Calculated properties

KIBr6 in C2/m, neutral Br-on-I antisite defect, 40-atom supercell, referenced to the pure elements by optPBE-vdW (remark: doubtful: it includes the strain energy of another functional's geometry) => formation energy 0.41 eV
Ca4InSb in P4/mmm, neutral Ca monovacancy, 24-atom supercell, referenced to the pure elements by PBEsol => formation energy 1.70 eV
PbGeP2O8 in C2/c, neutral Ge monovacancy, 48-atom supercell, referenced to the pure elements by PBEsol => formation energy 11.42 eV
Sr3Ca2Al5Sn in P-6m2, neutral Ca monovacancy, 33-atom supercell, referenced to the pure elements by HSE06 (remark: doubtful: it includes the strain energy of another functional's geometry) => formation energy 1.31 eV
Sc2IrAl in Fm-3m, neutral Sc monovacancy, 32-atom supercell, referenced to the pure elements by HSE06 (remark: doubtful: it includes the strain energy of another functional's geometry) => formation energy 1.13 eV
Ti4CuSi4 in C2/m, neutral Ti monovacancy (7-fold site), 27-atom supercell, referenced to the pure elements by r2SCAN => formation energy 3.62 eV
Co4InSe8 in F-43m, neutral In-on-Co antisite defect, 26-atom supercell, referenced to the pure elements by rMS-RPBEl (remark: doubtful: it includes the strain energy of another functional's geometry) => formation energy 0.52 eV
Ti6InBi in Pm-3, neutral In vacancy, 32-atom cell, from the pure elements by vdW-DF-cx (remark: doubtful: it includes the strain energy of another functional's geometry) => formation energy 4.00 eV
InAl5As6 in C2, neutral As vacancy (next to 4 Al), 48-atom cell, from the pure elements by MACE-MPA-0+D3(BJ) (machine-learned potential) => formation energy 3.42 eV
Sr2SiS4 in Ama2, neutral S monovacancy (3-fold site), 28-atom supercell, referenced to the pure elements by LDA (remark: doubtful: it includes the strain energy of another functional's geometry) => formation energy 3.24 eV
CaW2B6 in Immm, neutral B vacancy (3-fold site), 27-atom cell, from the pure elements by PET-MAD-S 1.6 (machine-learned potential) => formation energy 2.19 eV
UNi5 in F-43m, neutral U-on-Ni antisite (6-fold site), 24-atom cell, Ni-rich by LDA (remark: doubtful: it includes the strain energy of another functional's geometry) => formation energy 3.45 eV
Sn4BiTe5 in R-3m, neutral Bi-on-Te antisite defect (site 3 of 3), 30-atom supercell, referenced to the pure elements by r2SCAN => formation energy 0.16 eV
SnGe in Cm, neutral H interstitial defect, 36-atom supercell, Ge-rich conditions by PBEsol => formation energy 0.93 eV
In2Ga2Se3Te in Cm, neutral Se-on-Te antisite defect, 48-atom supercell, referenced to the pure elements by MACE-MPA-0+D3(BJ) (machine-learned potential) => formation energy -0.51 eV
K3ReC4N4O2 in P-1, neutral C monovacancy (site 2 of 2), 28-atom supercell, referenced to the pure elements by vdW-DF2 (remark: doubtful: it includes the strain energy of another functional's geometry) => formation energy 1.58 eV
TaNbCN in P3m1, neutral Ta monovacancy (next to 3 C and 3 N), 48-atom supercell, referenced to the pure elements by MACE-MPA-0 (machine-learned potential) => formation energy 2.83 eV
Ba3ZrCr2O9 in P-3m1, neutral H interstitial defect, 30-atom supercell, referenced to the pure elements by PBEsol (remark: doubtful: the cell's symmetry or starting geometry may have kept it from a lower structure) => formation energy 2.71 eV
SrNi2Ge in P6_3/mmc, neutral Ni monovacancy, 32-atom supercell, referenced to the pure elements by HSE06 (remark: doubtful: it includes the strain energy of another functional's geometry) => formation energy 0.68 eV
ZrCoSi3 in Cmmm, neutral Co vacancy, 50-atom cell, from the pure elements by HSE06 (remark: doubtful: it includes the strain energy of another functional's geometry) => formation energy 1.34 eV
MgCu6Al in P-6m2, neutral C interstitial, 24-atom cell, from the pure elements by MACE-MPA-0 (machine-learned potential) => formation energy 2.36 eV
Cu6MnWSe8 in P-4m2, neutral interstitial Se, 32-atom supercell, referenced to the pure elements by r2SCAN => formation energy 1.30 eV
CsLiMgS2 in I-4m2, neutral Cs monovacancy, 25-atom supercell, referenced to the pure elements by HSE06 (remark: doubtful: it includes the strain energy of another functional's geometry) => formation energy 4.08 eV
LaNiAgSi2 in P4/nmm, neutral La monovacancy, 30-atom supercell, referenced to the pure elements by HSE06 (remark: doubtful: it includes the strain energy of another functional's geometry) => formation energy 5.42 eV
Sc2VRh5B2 in P4/mbm, neutral Rh-on-vanadium antisite defect, 40-atom supercell, referenced to the pure elements by HSE06 (remark: doubtful: it includes the strain energy of another functional's geometry) => formation energy 1.91 eV
Cd3ZnSTe3 in Amm2, neutral Te monovacancy (next to 4 Cd), 32-atom supercell, referenced to the pure elements by PBEsol => formation energy 1.48 eV
Y4AlCl5 in P-1, neutral Y monovacancy (next to 2 Al and 4 Cl), 30-atom supercell, referenced to the pure elements by PBEsol => formation energy 0.86 eV
Ga2Al3BAs6 in Cm, neutral interstitial Ga, 72-atom supercell, referenced to the pure elements by r2SCAN => formation energy 1.49 eV
BiInNi2O6 in R3, neutral In monovacancy, 40-atom supercell, referenced to the pure elements by PBEsol (remark: doubtful: the cells may be in different spin or electronic states, so their differences needn't come from the stated change) => formation energy 4.42 eV
RhCo8 in I4/mmm, neutral Co monovacancy (next to 10 Co and 2 Rh), 27-atom supercell, Rh-rich conditions by HSE06 (remark: doubtful: it includes the strain energy of another functional's geometry) => formation energy 1.25 eV
La5Pb3Se in P63/mcm, neutral C interstitial, 36-atom cell, from the pure elements by rev-vdW-DF2 (remark: doubtful: it includes the strain energy of another functional's geometry) => formation energy 1.60 eV
LaOs2B2 in Fddd, neutral La-on-Os antisite defect, 30-atom supercell, referenced to the pure elements by MACE-MPA-0 (machine-learned potential) => formation energy 1.88 eV